| Crystal | Space group | Case | Theory | Remark | Highest optical phonon frequency at Γ [cm⁻¹] |
|---|---|---|---|---|---|
| Pd5Ge2 | R-3m | - | MACE-MPA-0 (machine-learned potential) | without LO-TO splitting | 214 |
| ordered W0.5Mo0.5 | Cmmm | ε = +1.6% along [001], all other strain components zero | PBE | without LO-TO splitting | 228 |
| Pb3ZrHf2O9 | Pmm2 | at the lattice parameters of Pb3ZrTi2O9 | PBEsol | without LO-TO splitting | 826 |
| L12 scandium trialuminide | Pm-3m | biaxially strained by -0.75% in the (001) plane | PBE | without LO-TO splitting | 337 |